In-doped 4H-SiC (P6₃mc, 1.0×10²¹ cm⁻³, 2.08% of C sites substituted), periodic array of neutral dopants, site beside 4 Si (hexagonal), at the undoped r2SCAN lattice, site symmetry 3m, no spin-orbit coupling; LAK on r2SCAN geometries (remark: not checked against measurements; another form is close in energy, and other methods may prefer it); shift on doping of the lowest level into which the valence band edge splits (majority spin): -0.183 eV; spectral weight of the lowest level into which the valence band edge splits (majority spin): 78 %; shift on doping of the second-lowest level into which the valence band edge splits (majority spin): 1.298 eV; spectral weight of the second-lowest level into which the valence band edge splits (majority spin): 15 %